First-principles data

Task: estimate the rev-vdW-DF2//r2SCAN+rVV10 result for the reaction Al(acac)2* + F* + Sn(acac)2(g) → Al(acac)3* + SnF(acac)(g) at a top Al atom (originally bonded to 5 F) on five-coordinate site of α-AlF3(01-12) (1.92 nm² supercell) (remark: not checked against measurements; a state may be metastable).
Answer: reaction energy of ligand uptake 1.09 eV

Q: What does PBE0-D3(BJ)/SMD//B3LYP-D4 with no outer waters give for ligand substitution in aqueous medium ([Ti(OH)4(H2O)2] + C3H7NO2 ⇄ [Ti(C3H6NO2)(OH)3(H2O)] + 2 H2O) (ligand, in any protonation state: L-alaninate) (remark: not checked against measurements, and ωB97M-V/SMD's mean absolute error on binding constants is 8.1 log units)?
A: The base-10 logarithm of the equilibrium constant at 25 °C is 9.0.

Task: estimate the rev-vdW-DF2 result for Cl4Ta (space group C2/m, No. 12).
Answer: maximum phonon frequency without LO-TO splitting 391 1/cm, zero-point energy 0.035 eV per atom and lattice vibrational entropy at T = 298 K per mol of formula units 166.1 J/(mol K)

Q: What does PBE0-D3(BJ)//ωB97X-D3(BJ) give for the gas-phase reaction Ru(chd)(CO)2 + B(OH)(OSiH3)2 → RuH(OB(OSiH3)2)(chd)(CO)2 (second reactant: a molecular model of boron's hydroxyl; surface modeled: silica; chd: 1,3-cyclohexadiene) (remark: not checked against measurements; a species has a lower, rearranged form; the path may end in a higher isomer of the product)?
A: The enthalpy of reaction at 298 K is -16.7 kJ/mol.

Q: What does r2SCAN+rVV10 give for a vacuum-separated ZrO2 (112) slab containing 8 cation planes and constructed from the tetragonal structure (space group P42/nmc) (indexed with a = 3.6 Å, b = 3.6 Å, c = 5.2 Å, clean slab biaxially strained by -3%) (remark: not checked against measurements; it may have no barrier to the lower form; only metastable; the k-mesh can miss a band edge)?
A: The VBM depth below the mean vacuum level of the two faces is 5.96 eV, the depth of the conduction band minimum below the vacuum level, averaged over both faces is 2.52 eV and the calculated band-gap energy (counting any surface states) is 3.44 eV.

Q: What does r²SCAN give for an O atom (bonded to 3 Ga; 3.66 Å from the defect) at interstitial H (charge -1; as H on metal; nearest metals Ga at 1.5 Å, Zn at 2.7 Å, Ga at 2.8 Å, Ga at 3.0 Å and In at 3.0 Å) in reduced-density amorphous InGaZnO4 (ρ = 5.24 g cm⁻³) (remark: such values missed their lab check; a learned potential made the glass; usually not the lowest form at this charge)?
A: The ¹⁷O NMR quadrupolar coupling parameter C_Q is 6.10 MHz and the asymmetry parameter of the nuclear quadrupole interaction is 0.11.

Q: What does r²SCAN give for a free-standing 0.81 nm diameter [111] nanowire of RuAl (space group Pm-3m) (20 atoms per repeat, as Al10Ru10) (remark: this method missed its lab check on elements' work functions; magnetic here, unlike the bulk, perhaps spuriously)?
A: The work function is 4.40 eV.

Q: What does PBEsol + Boltzmann transport with a constant mean free path give for GaSn3Zr5 (space group P63/mcm, No. 193) (r²SCAN geometry) (remark: the same calculation in r2SCAN missed its lab check; the mean Hall coefficient's sign depends on the scattering that is assumed; may not be converged; so anisotropic that a polycrystal's value can lie far from the mean)?
A: The Hall carrier concentration nH at 295 K (from the magnitude of the mean RH) is 5.81 ×10²² cm⁻³ and the Hall mobility per nanometre of carrier mean free path (T = 295 K) is 0.488 cm2/V·s.

Task: estimate the HSE06 result for nitrogen substituting for oxygen in amorphous indium gallium zinc oxide (In:Ga:Zn = 4:1:1) (original O-site coordination: 1 Ga + 3 In at 1.98, 2.11, 2.23 and 2.43 Å, respectively) (remark: a learned potential made the glass; not checked against measurements, and a related check on crystals missed; a single hole may be bound too weakly; one site in one model).
Answer: effective correlation energy U -0.15 eV

Q: What does HSE06 give for an O atom (bonded to 3 Ge at 1.85 to 1.95 Å; 1.9 Å from the defect's centre; 1.0 Å into the Ge from the interface) at a Ge dangling bond (backed by two O and one Ge) (charge +1; 0.2 Å into the amorphous GeO2 from the interface) in a stack of GeO2 on Ge(001) (model 2) (remark: one small model of the interface)?
A: The ground-state O partial charge from intrinsic atomic orbitals is -0.78 e.

Task: estimate the ωB97M-V//ωB97X-D3(BJ) result for gaseous SiF2(OEt) (name: ethoxodifluorosilicon).
Answer: Si 3s character of the excess-electron orbital in the relaxed anion 40 %, Si 3p character of the excess-electron orbital in the relaxed anion 36 %, F 2p character of the excess-electron orbital in the relaxed anion 13 % and RMS orbital radius of the additional electron in the relaxed negative ion 1.6 Å

Task: estimate the r²SCAN result for an O atom (bonded to 3 In and 1 Ga at 1.87 to 2.61 Å) in amorphous In-Ga-Zn-O (In:Ga:Zn = 5:1:6) (no defects, quench #1) (remark: such values missed their lab check; a learned potential made the glass).
Answer: ¹⁷O NMR quadrupolar coupling parameter C_Q 3.40 MHz and asymmetry parameter of the nuclear quadrupole interaction 0.73

Task: estimate the r2SCAN+rVV10 result for a 4-layer stack of H-MoTe2 in AbA BcB CaC AcA stacking (stacking listed bottom to top, anions in uppercase) (remark: not checked against measurements).
Answer: Eb per interface 21.96 meV/Å^2, ΔV (top vacuum − bottom vacuum) -105.1 mV and 2D polarization Pz (+z upward, normal to the layers) -0.931 pC/m

Q: What does r2SCAN-D4/SMD//B3LYP-D4 give for the oxidative attack of aqueous HO2⁻ on the In–P bond of the In(OH)2(H2O)–PH2 cluster model of InP (explicit solvation by 3 extra waters, 1 molar etchant, oxidation in more than one elementary step) (remark: this method missed its lab check; B3LYP-D4 and ωB97M-V disagree, so the saddle may be misplaced; the metal has fewer neighbors than in many solids, so may react far more easily than its film; the metal may hold too few waters; ωB97M-V's barriers on metals are below measured ones)?
A: The Gibbs free energy barrier at 25 °C (largest rise from the reactants or any preceding minimum) is 64.4 kJ/mol and the log₁₀(k_TST/s⁻¹) per bond (25 °C, [etchant] = 1 M) is 1.5.

Q: What does rev-vdW-DF2 give for Ru(cyclo[CCHCHCHCH])Cp adsorbed on Ru/Si-terminated CsCl-type RuSi(110)?
A: The Bader charge on the adsorbate (net) is -0.42 e, the ΔΦ_ads at an area of 1.7 nm² per adsorbate is -0.71 eV and the largest harmonic frequency of the adsorbed species is 3158 1/cm.

Task: estimate the ωB97X-D3(BJ) result for gas-phase silyl group transfer between Ni(CH2CHCH2)2 and Si2H6 producing Ni(CH2CHCH2)(SiH3) and SiH3CH2CHCH2.
Answer: entropy of activation at 298 K with respect to the free reactants (singlet channel, 1 bar standard state) -176.3 J/(mol K) and ZPVE term in the enthalpy barrier for the singlet channel with respect to infinitely separated reactants 12.8 kJ/mol